Task: estimate the HISS result for a vanadium-on-Al substitution in corundum (aluminum(III) oxide) (net spin moment: 1 μB for charge +1, 2 μB for charge 0).
Answer: mass-weighted structural difference ΔQ = (Σ m_i ΔR_i²)^½ between charge states +1 and 0 1.12 amu^½ Å and largest atom displacement on changing charge state, +1/0 0.14 Å

Task: estimate the HISS result for S_Si-S_Si in elemental silicon-I (net spin moment: 0 μB for charge +2, 1 μB for charge +1).
Answer: mass-weighted structural difference ΔQ = (Σ m_i ΔR_i²)^½ between charge states +2 and +1 0.50 amu^½ Å and largest atom displacement on changing charge state, +2/+1 0.02 Å